{"formula": "Ba2Lu2O5", "sg": "Ima2, no. 46", "case": "neutral O vacancy, O-rich growth conditions", "xc": "DFT (r2SCAN)", "defect formation energy [eV]": 6.10}
{"formula": "CuAu6In2", "sg": "P42/mnm", "case": "neutral In vacancy, In-rich", "xc": "DFT (r2SCAN)", "defect formation energy [eV]": 0.87}
{"formula": "MgCdZnMnTi4O12", "sg": "P1, no. 1", "case": "neutral Ti vacancy, Ti-rich growth conditions", "xc": "r²SCAN+U", "defect formation energy [eV]": 10.37}
{"formula": "Ti4Cr2Ge5", "sg": "Ibam, no. 72", "case": "neutral Ti vacancy, Ti-rich growth conditions", "xc": "DFT (r2SCAN)", "defect formation energy [eV]": 2.14}
{"formula": "Zr5CN4", "sg": "R-3m", "case": "neutral N vacancy, N-rich", "xc": "DFT (r2SCAN)", "defect formation energy [eV]": 3.51}
{"formula": "Pb2Pa2O7", "sg": "Fd-3m, no. 227", "case": "neutral O vacancy, O-rich growth conditions", "xc": "DFT (r2SCAN)", "defect formation energy [eV]": 0.73}
{"formula": "LiCuInGaTe4", "sg": "I-4, no. 82", "case": "neutral Te vacancy, Te-rich growth conditions", "xc": "r²SCAN+rVV10", "defect formation energy [eV]": 2.37}
{"formula": "Na4Ge2Se5", "sg": "P-1, no. 2", "case": "neutral Se vacancy, Se-rich growth conditions", "xc": "r²SCAN+rVV10", "defect formation energy [eV]": 1.61}